Simulation summary

When a Ga atom (neighbours O at 1.81, 1.83, 1.84 and 1.89 Å; nearest metal Zn at 3.09 Å; 2.44 Å from the defect) at interstitial H (charge +1; as a hydroxyl; nearest metals Zn at 2.2 Å, Ga at 2.4 Å, In at 2.7 Å, Ga at 2.8 Å and In at 2.9 Å) in amorphous InGaZnO4 is calculated with DFT-r2SCAN (remark: such values missed their lab check; a learned potential made the glass), the ⁷¹Ga quadrupole coupling constant (C_Q) is 18.4 MHz and the electric field gradient asymmetry parameter is 0.59.